Computed values

baddeleyite-type HfO₂, point defect Rh_Hf, charge +1, spin 1, about C1 symmetry, nucleus: Rh with 6 O at 1.84 to 2.14 Å, part of the defect and with the most spin by r2SCAN on HSE06 geometries (remark: transition-metal guests' couplings missed their lab check; the orbital term is left out, and may be large) => isotropic ¹⁰³Rh hyperfine coupling a 35.3 MHz, axial ¹⁰³Rh hyperfine coupling b (A∥ = a + 2b) -9.60 MHz